We ran r2SCAN on the O atom (of those within 4 Å) whose 1s level changes most at interstitial H (charge -1) in indium zinc oxide (amorphous, 1 In per 2 Zn) (remark: such values missed their lab check; a learned potential made the glass; some sites may ionize in a larger cell; some sites aren't minima in HSE06; some sites include a lasting rearrangement of the glass; most sites probably have a lower form) and found that its size of the quadrupole coupling C_Q of ¹⁷O (mean over the 8 sites where it's bonded to 1 In and 3 Zn) is 2.46 MHz.

When a hydroxyl's O at interstitial H (charge -1; with two electrons trapped on metals) in amorphous In-Ga-Zn oxide (In:Ga:Zn = 2:2:1) is calculated with LAK on r2SCAN geometries (remark: such values missed their lab check; a learned potential made the glass; some sites may ionize in a larger cell; some sites aren't minima in HSE06; some sites include a lasting rearrangement of the glass; most sites are probably less stable than at charge +1), the size of the quadrupole coupling C_Q of ¹⁷O (mean over 33 sites) is 5.57 MHz, the size of the quadrupole coupling C_Q of ¹⁷O (lowest of 33 sites) is 2.03 MHz, the size of the quadrupole coupling C_Q of ¹⁷O (highest of 33 sites) is 7.55 MHz, the scatter (1σ) of the size of the quadrupole coupling C_Q of ¹⁷O (over 33 sites) is 1.11 MHz and the size of the quadrupole coupling C_Q of ¹⁷O (mean over the 5 sites where it's bonded to 2 In) is 6.20 MHz.

When a hydroxyl's O at interstitial H (charge +1) in amorphous 2:3:1 indium-gallium-zinc oxide is calculated with HSE06 on r2SCAN geometries (remark: such values missed their lab check; a learned potential made the glass; some sites aren't minima in HSE06; some sites include a lasting rearrangement of the glass), the size of the quadrupole coupling C_Q of ¹⁷O (mean over 34 sites) is 5.62 MHz, the size of the quadrupole coupling C_Q of ¹⁷O (lowest of 34 sites) is 3.49 MHz, the size of the quadrupole coupling C_Q of ¹⁷O (highest of 34 sites) is 7.85 MHz, the scatter (1σ) of the size of the quadrupole coupling C_Q of ¹⁷O (over 34 sites) is 0.87 MHz, the size of the quadrupole coupling C_Q of ¹⁷O (mean over the 4 sites where it's bonded to 2 Ga) is 5.93 MHz and the size of the quadrupole coupling C_Q of ¹⁷O (mean over the 3 sites where it's bonded to 2 In and 1 Zn) is 4.28 MHz.

We ran LAK on r2SCAN geometries on the O atom (of those within 4 Å) whose 1s level changes most at interstitial H (charge -1) in amorphous 3:2:1 indium-gallium-zinc oxide (remark: such values missed their lab check; a learned potential made the glass; some sites aren't minima in HSE06; some sites include a lasting rearrangement of the glass; most sites probably have a lower form) and found that its size of the quadrupole coupling C_Q of ¹⁷O (mean over 32 sites) is 3.27 MHz, its size of the quadrupole coupling C_Q of ¹⁷O (lowest of 32 sites) is 1.23 MHz, its size of the quadrupole coupling C_Q of ¹⁷O (highest of 32 sites) is 6.52 MHz, its scatter (1σ) of the size of the quadrupole coupling C_Q of ¹⁷O (over 32 sites) is 1.40 MHz, its size of the quadrupole coupling C_Q of ¹⁷O (mean over the 7 sites where it's bonded to 2 In and 1 Ga) is 4.78 MHz and its size of the quadrupole coupling C_Q of ¹⁷O (mean over the 5 sites where it's bonded to 2 In and 2 Ga) is 2.59 MHz.

We ran LAK on r2SCAN geometries on the O atom (of those within 4 Å) whose 1s level changes most at an O vacancy holding one H (charge -1; with two electrons trapped on metals) in amorphous 1:1:2 indium-gallium-zinc oxide (remark: such values missed their lab check; a learned potential made the glass; most sites may ionize in a larger cell; some sites include a lasting rearrangement of the glass; most sites are probably less stable than at charge +1) and found that its size of the quadrupole coupling C_Q of ¹⁷O (mean over 29 sites) is 3.32 MHz, its size of the quadrupole coupling C_Q of ¹⁷O (lowest of 29 sites) is 1.07 MHz, its size of the quadrupole coupling C_Q of ¹⁷O (highest of 29 sites) is 5.12 MHz, its scatter (1σ) of the size of the quadrupole coupling C_Q of ¹⁷O (over 29 sites) is 1.16 MHz, its size of the quadrupole coupling C_Q of ¹⁷O (mean over the 3 sites where it's bonded to 1 Ga and 2 Zn) is 3.64 MHz and its size of the quadrupole coupling C_Q of ¹⁷O (mean over the 3 sites where it's bonded to 1 Ga and 3 Zn) is 2.67 MHz.

When a hydroxyl's O at interstitial H (charge +1) in amorphous Ga-Zn oxide (Ga:Zn = 1:1) is calculated with r2SCAN (remark: such values missed their lab check; a learned potential made the glass; some sites include a lasting rearrangement of the glass), the size of the quadrupole coupling C_Q of ¹⁷O (mean over the 9 sites where it's bonded to 1 Ga and 2 Zn) is 4.79 MHz and the size of the quadrupole coupling C_Q of ¹⁷O (mean over the 5 sites where it's bonded to 3 Zn) is 5.70 MHz.

We ran LAK on r2SCAN geometries on the O atom (of those within 4 Å) whose 1s level changes most at an O vacancy holding one H (charge -1; with two electrons trapped on metals) in amorphous In-Ga-Zn oxide (In:Ga:Zn = 4:1:1) (remark: such values missed their lab check; a learned potential made the glass; most sites may ionize in a larger cell; some sites aren't minima in HSE06; some sites include a lasting rearrangement of the glass; most sites are probably less stable than at charge +1) and found that its size of the quadrupole coupling C_Q of ¹⁷O (mean over 23 sites) is 3.53 MHz, its size of the quadrupole coupling C_Q of ¹⁷O (lowest of 23 sites) is 0.90 MHz, its size of the quadrupole coupling C_Q of ¹⁷O (highest of 23 sites) is 5.50 MHz, its scatter (1σ) of the size of the quadrupole coupling C_Q of ¹⁷O (over 23 sites) is 1.34 MHz, its size of the quadrupole coupling C_Q of ¹⁷O (mean over the 3 sites where it's bonded to 2 In and 1 Zn) is 3.95 MHz and its size of the quadrupole coupling C_Q of ¹⁷O (mean over the 6 sites where it's bonded to 3 In) is 4.79 MHz.

We ran r2SCAN on a hydroxyl's O at interstitial H (charge +1) in amorphous 3:1:2 indium-gallium-zinc oxide (remark: such values missed their lab check; a learned potential made the glass; some sites aren't minima in HSE06; some sites include a lasting rearrangement of the glass) and found that its size of the quadrupole coupling C_Q of ¹⁷O (mean over 29 sites) is 5.43 MHz, its size of the quadrupole coupling C_Q of ¹⁷O (lowest of 29 sites) is 2.44 MHz, its size of the quadrupole coupling C_Q of ¹⁷O (highest of 29 sites) is 6.91 MHz, its scatter (1σ) of the size of the quadrupole coupling C_Q of ¹⁷O (over 29 sites) is 1.01 MHz and its size of the quadrupole coupling C_Q of ¹⁷O (mean over the 9 sites where it's bonded to 2 In and 1 Zn) is 5.30 MHz.